First-principles data

## AlVRe2 in F-43m, +3% uniaxial strain along [001], other dimensions held
DFT-PBEsol results
mean nearest-neighbor separation: 2.657 Å
shortest Al nearest-neighbour distance: 2.657 Å
longest center-to-vertex distance in the Al coordination polyhedron: 2.657 Å

## Ba2OCl2 in Cmmm, on the lattice of Ba2OBr2
HSE06@PBE results
calculated band gap E_g: 4.65 eV

## La2LuAlO6 in R3
HSE06@PBE results
calculated band gap E_g: 6.17 eV

## NiInSn2 in P-6m2
r2SCAN+rVV10 results
calculated band gap E_g: 0.00 eV

## ordered Ga0.375Al0.625As in P3m1, P3m1 order with 38% unlike pairs
GFN1-xTB (tight binding) results
volume: 22.5 Å³ per atom

## wurtzite AlN in P63mc
DFT-r2SCAN results
calculated direct gap E_g,dir: 4.895 eV
measured: band gap 5.9 eV (hexagonal, 293 K)

## NbW3O8 in Cmmm, +1.5% uniaxial strain along [001]
DFT-PBEsol results
lattice parameter c: 5.593 Å

## CsGaF4 in I-4m2
DFT-PBEsol results
K_0: 17 GPa

## perovskite BaSnO3
DFT-r2SCAN results
calculated band gap E_g: 1.37 eV
measured: band gap 3.1 eV (perovskite)

## AsTaBr8 in P2/m
DFT (LDA) results
calculated direct gap E_g,dir: 0.531 eV

## ScAlO3 in Cm, +0.75% biaxial strain in the (100) plane
DFT-PBEsol results
energy relative to the unstrained structure: 0.722 meV/atom
mean in-plane stress σ_∥ (positive = tensile): 1.572 GPa

## cinnabar (HgS)
HSE06@PBE results
calculated band gap E_g: 1.95 eV
measured: band gap 2.1 eV (red form)

## YAl2GaN4 in Cmmm, +3% biaxial strain in the (010) plane
DFT-PBE results
remark: doubtful
harmonic mean of the directional hole effective masses: 0.609 mₑ

## NiCuAl2 in P2/m, -1% biaxial strain in the (001) plane
DFT-PBEsol results
volume: 12.5 Å³ per atom

## Pb4GeSeTe4 in R3m, +0.8% biaxial strain in the (0001) plane
MACE-MPA-0 (machine-learned potential) results
volume: 33.1 Å³ per atom

## ordered Ta0.375Nb0.625N in P3m1, +1.5% uniaxial strain along [0001]
DFT-PBEsol results
near-Fermi-level density of states (DOS, window half-width ≈ 0.4 eV): 0.096 states/eV per atom
energy relative to the unstrained structure: 5.505 meV/atom
uniaxial normal stress (compression negative): 11.22 GPa